In3PS3 (Cm) by r²SCAN (remark: without LO-TO splitting) => top zone-centre optical mode 354 1/cm